Calculated properties

| compound | space group | system | functional | remark | result |
|---|---|---|---|---|---|
| trigonal HfZr2S6 | No. 164 | -4.5% biaxial strain in the (0001) plane, other dimensions held | rev-vdW-DF2 | - | energy relative to the unstrained cell 80.32 meV/atom; mean in-plane stress, positive in tension -16.68 GPa |
| HfZr2Nb2O10 | R-3m | -2% biaxial strain in the (0001) plane | SevenNet-0 (machine-learned potential) | - | energy relative to the unstrained cell 6.819 meV/atom; mean in-plane stress, positive in tension -4.994 GPa |
| hexagonal SnMoS4 | No. 187 | -2.4% biaxial strain in the (0001) plane | rev-vdW-DF2 | doubtful | energy relative to the unstrained cell 17.90 meV/atom |
| σ-Ta2Al | - | +1% uniaxial strain along [110], other dimensions held | EAM (force field) | - | energy relative to the unstrained cell 1.235 meV/atom; uniaxial stress, positive in tension 2.152 GPa |
| tetragonal ordered Ga0.2Al0.8P | No. 119 | +1% biaxial strain in the (001) plane | GFN1-xTB (tight binding) | - | energy relative to the unstrained cell 1.296 meV/atom; mean in-plane stress, positive in tension 0.960 GPa |
| trigonal IrAl | No. 156 | -3% biaxial strain in the (0001) plane | MACE-MPA-0 (machine-learned potential) | - | energy relative to the unstrained cell 29.96 meV/atom; mean in-plane stress, positive in tension -12.00 GPa |
| Hf2Ta3WC6 | Cm | +2% biaxial strain in the (001) plane, other dimensions held | SevenNet-0 (machine-learned potential) | - | energy relative to the unstrained cell 18.05 meV/atom; mean in-plane stress, positive in tension 12.03 GPa |
| monoclinic NbVO5 | No. 8 | -1.5% biaxial strain in the (001) plane | PBE | - | energy relative to the unstrained cell 5.456 meV/atom; mean in-plane stress, positive in tension -4.221 GPa |
| CuPt-type In0.5Ga0.5P | - | -1% biaxial strain in the (0001) plane | LDA | - | energy relative to the unstrained cell 2.181 meV/atom; mean in-plane stress, positive in tension -1.640 GPa |
| YPt2Ga2 | I4/mmm | -1.5% biaxial strain in the (110) plane | PET-OMAD-S (machine-learned potential) | - | energy relative to the unstrained cell 5.322 meV/atom; mean in-plane stress, positive in tension -3.082 GPa |
| orthorhombic ordered W0.2Mo0.8 | No. 69 | +1% biaxial strain in the (001) plane | MACE-MPA-0 (machine-learned potential) | - | energy relative to the unstrained cell 4.460 meV/atom; mean in-plane stress, positive in tension 4.455 GPa |
| rhombohedral CuGaO2 | No. 160 | +1.5% biaxial strain in the (0001) plane | MACE-MPA-0 (machine-learned potential) | - | energy relative to the unstrained cell 4.342 meV/atom; mean in-plane stress, positive in tension 3.733 GPa |
| monoclinic Si7Ge4Sn3 | No. 8 | +2.4% biaxial strain in the (010) plane | optB88-vdW | - | energy relative to the unstrained cell 12.26 meV/atom; mean in-plane stress, positive in tension 3.163 GPa |
| 3C-SiC | - | -3% biaxial strain in the (001) plane | MACE-MPA-0+D3(BJ) (machine-learned potential) | - | energy relative to the unstrained cell 22.46 meV/atom; mean in-plane stress, positive in tension -11.97 GPa |
| wurtzite MgO | No. 186 | -0.8% uniaxial strain along [11-20] | PBEsol | - | energy relative to the unstrained cell 0.251 meV/atom; uniaxial stress, positive in tension -0.831 GPa |
| Ba3Si4 | P42/mnm | -0.75% biaxial strain in the (110) plane | PET-MAD-S 1.6+D3(BJ) (machine-learned potential) | - | energy relative to the unstrained cell 0.834 meV/atom; mean in-plane stress, positive in tension -0.604 GPa |